First-principles data

crystal & space group & case & theory & calculated band gap [eV] \\
\hline
Mo3Nb4Ru2 & P-3m1 & - & rVV10 & 0.0 \\
HfMoNiTi(110) & P4mm & 4.5 Å thin film & HISS+SOC & 0.0 \\
Co4Ni & Immm & - & DFT (PBEsol) & 0.0 \\
CaPPt(110) & Pmc21 & 3.8 Å thin film & rev-vdW-DF2 & 0.6 \\
Cl6PdTl2 & Fm-3m & - & HSE03 & 2.1 \\
Co2N & Pnnm & (100) surface, 6.3 Å film & HSE06 hybrid DFT & 0.0 \\
NaSSeY(11-20) & R3m & 4.0 Å thin film & HSE06 hybrid DFT & 3.8 \\
HgKSe & - & (001)-oriented slab, ca. 7 Å thick, in the ordered crystal's own setting, outermost K sites occupied by Cs & DFT (PBEsol) & 1.0 \\